Formula, Case, Functional, Remark, Activation energy of the vacancy hop relative to that of W itself (difference in barriers minus vacancy binding) [eV]
Mg_W in a-W₃₉Si₂₃N₃₈, mean over sites, PBEsol on r2SCAN geometries, not checked against measurements; a learned potential made the glass; only 2 sites gave a value; sites were chosen for an easy hop of the host's atom, -0.75